Calculated properties

Crystal	Space group	Case	Theory	Remark	Result
tetragonal SiWO<sub>5</sub>	I4mm	at a pressure of 15 GPa	PBEsol	-	volume 14 Å³ per atom
tetragonal ZrSnSe<sub>4</sub>	P-4m2	at a pressure of 3 GPa	PBE	-	DOS near E<sub>F</sub> (about ±0.2 eV) 0.197 states/eV per atom
trigonal WMo<sub>2</sub>S<sub>4</sub>Se<sub>2</sub>	P3m1	+1.5% [1-100] uniaxial strain	PBE	-	hole effective mass m<sub>h</sub>* harmonically averaged over directions 0.877 m_0
HfTi2Nb3N6	C2/m	+1% uniaxial strain along [001]	PBE	-	DOS near E<sub>F</sub> (about ±0.4 eV) 0.420 states/eV per atom
hexagonal TaNbP<sub>2</sub>	P-6	-	PET-OMat-S (machine-learned potential)	-	shear modulus (VRH average) 27.23 GPa; Hill-averaged Young's modulus 76.73 GPa; elastic tensor component C<sub>11</sub> 162.6 GPa; elastic tensor component C<sub>12</sub> 147.0 GPa; elastic tensor component C<sub>13</sub> 110.8 GPa; elastic tensor component C<sub>33</sub> 200.7 GPa
tetragonal NbOCl<sub>3</sub> (niobium(V) oxychloride)	P-42<sub>1</sub>m	+3.6% [100] uniaxial strain	r2SCAN+D3(BJ)	doubtful	hole effective mass m<sub>h</sub>* harmonically averaged over directions 2.966 m_0
tetragonal Li<sub>2</sub>PbSbBi	P4mm	-	PET-OMAD-S (machine-learned potential)	-	enthalpy of formation -0.1 eV per atom
orthorhombic BaSrZr<sub>2</sub>O<sub>6</sub>	Pmm2	-3% [100] uniaxial strain	rigid-ion Morse (force field)	doubtful	volume 14 Å³ per atom
TiTaNbN3	I4mm	-	SevenNet-l3i5 (machine-learned potential)	-	enthalpy of formation -1.2 eV per atom
hexagonal ZrN (zirconium mononitride)	P6<sub>3</sub>/mmc	-	optB88-vdW	doubtful	average v<sub>F</sub> 4.598 10⁵ m/s
hexagonal TaWMo<sub>2</sub>Se<sub>8</sub>	P-6m2	-	optB88-vdW	-	DOS near E<sub>F</sub> (about ±0.4 eV) 0.207 states/eV per atom
1T-PtSe2	P-3m1	+1.5% biaxial strain in the (0001) plane	PBE+D3(BJ)	-	DOS near E<sub>F</sub> (about ±0.2 eV) 0.246 states/eV per atom; average v<sub>F</sub> 4.868 10⁵ m/s
VReS4	-	sheet	WC	-	ionization energy 5.7 eV
rhombohedral BaSrTi<sub>2</sub>O<sub>6</sub> (BST50)	R3m	+1.5% equibiaxial strain in (0001), other strain components zero	PET-OMAD-S (machine-learned potential)	-	E(ε) − E(0) 5.641 meV/atom; mean biaxial stress (tension positive) 4.756 GPa
monoclinic Mg<sub>2</sub>Mn<sub>3</sub>O<sub>5</sub>	C2/m	-	PBE+U	-	lattice constant a 5.347 Å; cell length b 3.114 Å; c-axis lattice parameter 12.93 Å; lattice angle β of the conventional cell 98.10 °
CoAgAl2	P4/mmm	-3% biaxial strain in the (001) plane	PET-OMat-S (machine-learned potential)	-	volume 14 Å³ per atom
tetragonal Al<sub>2</sub>NP	P-4m2	-	r²SCAN	-	volume 15 Å³ per atom
rhombohedral CdV<sub>2</sub>SnO<sub>6</sub>	R3	-	PBEsol+U	-	computed band-gap energy 0.0 eV
WVS2Se2	P3m1	+1% biaxial strain in the (0001) plane	SCAN	-	magnetization M 0.2 μ_B/atom
hexagonal TaRuN<sub>2</sub>	P-6	-	PBEsol	-	density 11.82 g/cm3; mean nearest-neighbour distance 2.018 Å; lattice constant a 5.088 Å; c-axis lattice parameter 5.827 Å; average Ru-site bond length (first coordination sphere) 2.125 Å
Ga4TeSe2S	R3m	-	LDA	doubtful: it includes the strain energy of another functional's geometry	enthalpy of formation -0.5 eV per atom
rhombohedral Cs<sub>2</sub>FI	R-3m	-	PBE0@PBE	-	computed direct band gap 5.293 eV
trigonal LiCaGaAs<sub>2</sub>	P3m1	(0001)-plane biaxial strain: -1.2%	PBEsol	-	out-of-plane strain normal to (0001) 0.684 %
AgCu	P4/mmm	+3% uniaxial strain along [001], other dimensions held	PBEsol	doubtful: the k-mesh, or the interpolation on it, may be too coarse	E(ε) − E(0) 3.972 meV/atom; uniaxial tensile stress (negative in compression) 4.536 GPa
orthorhombic Ga<sub>4</sub>As<sub>3</sub>Sb	Pmm2	-	GFN1-xTB (tight binding)	-	volume 25 Å³ per atom
tetragonal TaNbN	P4/nmm	-	PBEsol	-	DOS near E<sub>F</sub> (about ±0.2 eV) 0.598 states/eV per atom
TaW5CN5	P3m1	-	PBEsol	-	DOS near E<sub>F</sub> (about ±0.4 eV) 0.443 states/eV per atom
orthorhombic Sn<sub>2</sub>PbSi	Pmm2	-	optB88-vdW	-	volume 34 Å³ per atom
Ga3In2Sb5	R3m	-	r²SCAN	-	enthalpy of formation -0.2 eV per atom
orthorhombic AgV<sub>6</sub>O<sub>15</sub>F	Amm2	-	PBE+U	-	volume 12 Å³ per atom
PdNb2Te6	-	sheet, +1.5% biaxial strain in its plane	rev-vdW-DF2	-	work function φ 4.9 eV
tetragonal perovskite PTO	-	+1.5% [110] uniaxial strain	GLLB-SC	-	computed direct band gap 4.265 eV